{"compound": "orthorhombic Sr₂SiO₄", "space_group": "#70", "system": "(001) facet, 12.9 Å thick film", "method": "DFT-HSE06", "electron affinity [eV]": 1.8}
{"compound": "Al2BPAs2", "space_group": "P3m1", "system": "(11-20) surface, 9.4 Å film", "method": "DFT-PBEsol", "electron affinity [eV]": 4.5}
{"compound": "Sn2GeS2Se4", "system": "sheet", "method": "DFT-PBEsol", "electron affinity [eV]": 5.5}
{"compound": "MgAs₂", "system": "thin film exposing the (001) face, about 8 Å thick, with phosphorus in place of the outermost arsenic", "method": "optB88-vdW", "electron affinity [eV]": 3.6}
{"compound": "cubic RhRb₃H₆", "space_group": "#225", "system": "(110) facet, 9.1 Å thick film", "method": "DFT-PBEsol", "electron affinity [eV]": 1.8}
{"compound": "MgSnZn2O4", "space_group": "Cm", "system": "(010) surface, 8.4 Å film", "method": "DFT-HSE06", "electron affinity [eV]": 2.6}
{"compound": "SnZnTe2", "system": "neutral Te vacancy (next to 3 Zn) in a sheet, 36-atom cell", "method": "DFT-r2SCAN", "remark": "doubtful", "electron affinity [eV]": 4.5}
{"compound": "BaSrAgBi", "space_group": "F-43m", "system": "(110) surface, 5.7 Å film", "method": "DFT-r2SCAN", "electron affinity [eV]": 2.5}
{"compound": "CaOBr", "system": "Se substituting for Br in a sheet, site fraction 1/8", "method": "r2SCAN+rVV10", "remark": "doubtful", "electron affinity [eV]": 6.5}
{"compound": "rhombohedral KRb₄H₅", "space_group": "#166", "system": "(11-20) facet, 4.1 Å thick film", "method": "DFT (LDA)", "electron affinity [eV]": 0.3}
{"compound": "monoclinic KAs₂", "space_group": "#12", "system": "(010) facet, 10.9 Å thick film", "method": "DFT-r2SCAN", "electron affinity [eV]": 3.1}
{"compound": "monoclinic Hg₄BeTe₅", "space_group": "#8", "system": "(010) facet, 6.7 Å thick film", "method": "HSEsol", "electron affinity [eV]": 3.9}
{"compound": "KIrF6", "system": "(11-20) film, about 8 Å thick (on the ordered crystal's own axes)", "method": "DFT-r2SCAN", "electron affinity [eV]": 7.0}
{"compound": "Li3AcBi2", "space_group": "P-3m1", "system": "(11-20) surface, 4.8 Å film", "method": "DFT-PBEsol", "electron affinity [eV]": 3.0}
{"compound": "monoclinic Zn₂Pb₃S₂Te₃", "space_group": "#8", "system": "(010) facet, 8.2 Å thick film", "method": "HISS+SOC", "electron affinity [eV]": 4.1}
{"compound": "orthorhombic YBaNO", "space_group": "#29", "system": "(110) facet, 10.9 Å thick film", "method": "HISS", "electron affinity [eV]": 0.8}
{"compound": "tetragonal AlInSb₂", "space_group": "#115", "system": "(100) facet, 20.2 Å thick film", "method": "DFT-HSE06", "electron affinity [eV]": 3.8}
{"compound": "tetragonal Be₂RaP₂", "space_group": "#139", "system": "(100) facet, 5.6 Å thick film", "method": "HISS", "electron affinity [eV]": 3.6}
{"compound": "Mg2Cd3S5", "space_group": "Imm2", "system": "(100) surface, 8.1 Å film", "method": "DFT (LDA)", "electron affinity [eV]": 4.3}
{"compound": "rhombohedral ZrCaP₂", "space_group": "#160", "system": "(11-20) facet, 5.7 Å thick film", "method": "DFT (LDA)", "electron affinity [eV]": 4.2}
{"compound": "monoclinic CdPb₂SeTe₂", "space_group": "#12", "system": "(110) facet, 8.3 Å thick film", "method": "DFT-HSE06", "electron affinity [eV]": 3.3}
{"compound": "monoclinic Hg₂Cd₃S₃Se₂", "space_group": "#5", "system": "(100) facet, 4.7 Å thick film", "method": "DFT-PBEsol", "electron affinity [eV]": 3.9}
{"compound": "trigonal Y₂CI₂", "space_group": "#164", "system": "2D sheet, 1-layer", "method": "r2SCAN+rVV10", "electron affinity [eV]": 4.5}
{"compound": "rhombohedral Al₃InAs₃Sb", "space_group": "#160", "system": "(11-20) facet, 6.3 Å thick film", "method": "DFT-PBEsol", "electron affinity [eV]": 4.9}
{"compound": "tetragonal ZnLaPO", "space_group": "#129", "system": "(101) facet, 7.3 Å thick film", "method": "DFT-r2SCAN", "electron affinity [eV]": 1.6}
{"compound": "RbKCl2", "space_group": "Fm-3m", "system": "(110) surface, 10.8 Å film", "method": "DFT-HSE06", "electron affinity [eV]": 1.0}
{"compound": "tetragonal Pb₄SSe₂Te", "space_group": "#123", "system": "(110) facet, 15.4 Å thick film", "method": "DFT-HSE06", "electron affinity [eV]": 3.7}
{"compound": "SnCaO₃", "system": "thin film exposing the (110) face, ≈12-Å-thick layer with the outermost Ca substituted by Sr, indices in the ordered crystal's lattice basis", "method": "DFT-r2SCAN", "remark": "doubtful: the cells may differ in a second way, such as a distortion that only some of them made, so their differences needn't come from the stated change", "electron affinity [eV]": 2.7}
{"compound": "trigonal Si₄CGe₃", "space_group": "#156", "system": "(11-20) facet, 9.2 Å thick film", "method": "DFT-PBEsol", "electron affinity [eV]": 4.5}
{"compound": "ZrSn3S7Se", "space_group": "Pm", "system": "sheet, 2 layers", "method": "HISS", "electron affinity [eV]": 5.7}
{"compound": "tetragonal SnPb₄SSe₄", "space_group": "#87", "system": "(100) facet, 9.5 Å thick film", "method": "DFT (LDA)", "electron affinity [eV]": 4.1}
{"compound": "rhombohedral CBiO₃", "space_group": "#166", "system": "2D sheet, 1-layer", "method": "HISS", "electron affinity [eV]": 2.5}